Within GGA-PBE, GeBiSbTe4 (P2, no. 3) (+2.4% biaxial strain in the (001) plane, other dimensions held) is found to have an average nearest-neighbor distance ⟨d_NN⟩ of 2.887 Å, a minimum distance from Bi to its nearest neighbors of 2.966 Å and a largest Bi–ligand distance in the first coordination shell of 3.569 Å. α-MoCl3 (C2/m) (-3.6% biaxial strain in the (001) plane, other dimensions held) was studied in rVV10, where its average nearest-neighbor distance ⟨d_NN⟩ equals 2.419 Å, its minimum distance from Cl to its nearest neighbors equals 2.384 Å and its largest Cl–ligand distance in the first coordination shell equals 2.509 Å. Within GGA-PBEsol, GeO2 (P6_422, no. 181) (on the lattice of TiO2) is found to have an average nearest-neighbor distance ⟨d_NN⟩ of 1.806 Å and an average distance from the Ge site to its 4 nearest neighbors of 1.806 Å. A 2D slab of GaSe (+2.4% biaxial strain in its plane) was studied in GGA-PBEsol, where its average nearest-neighbor distance ⟨d_NN⟩ equals 2.460 Å, its separation of the outermost nuclei along the surface normal equals 4.699 Å, its minimum distance from Se to its nearest neighbors equals 2.484 Å and its largest Se–ligand distance in the first coordination shell equals 2.484 Å. Within GGA-PBEsol, TeO2 (P2_12_12_1, no. 19) (remark: doubtful) is found to have an average nearest-neighbor distance ⟨d_NN⟩ of 1.901 Å. rutile-type SiO2 (+2.4% shear strain between [001] and [100]) was studied in GGA-PBE, where its average nearest-neighbor distance ⟨d_NN⟩ equals 1.763 Å, its minimum distance from Si to its nearest neighbors equals 1.763 Å and its largest Si–ligand distance in the first coordination shell equals 1.837 Å. Zr2FeB2 (P4/mbm, no. 127) (+2.4% shear strain between [001] and [100]) was studied in GGA-PBE, where its average nearest-neighbor distance ⟨d_NN⟩ equals 2.213 Å, its minimum distance from Zr to its nearest neighbors equals 2.475 Å and its largest Zr–ligand distance in the first coordination shell equals 2.531 Å. Within rVV10, molysite (FeCl3) (R-3) (+3% uniaxial strain along [11-20], other dimensions held) (remark: not the ground state) is found to have an average nearest-neighbor distance ⟨d_NN⟩ of 2.410 Å, a minimum distance from Cl to its nearest neighbors of 2.406 Å and a largest Cl–ligand distance in the first coordination shell of 2.439 Å.